low-density amorphous InGaZnO₄ (5.53 g/cm³), O atom (neighbours Ga at 1.90 Å (which has 4 O), Zn at 2.03 Å (4 O), Zn at 2.05 Å (4 O), Zn at 2.08 Å (4 O)), melt-quench model no. 3, without defects, 1 eV smearing, energy calibration from the experimental ZnO peak position by LAK with a full core hole on r²SCAN geometries (remark: such values missed their lab check; a learned potential made the glass) => O K-edge XANES onset energy at σ = 0.25 Mb 532.23 eV, normalized first moment of the O K-edge XAS spectrum over 528–548 eV 538.54 eV, energy of the 1st of 2 peaks in the oxygen K-edge X-ray absorption spectrum 533.6 eV, O K-edge absorption peak energy (2nd of 2 peaks) 539.5 eV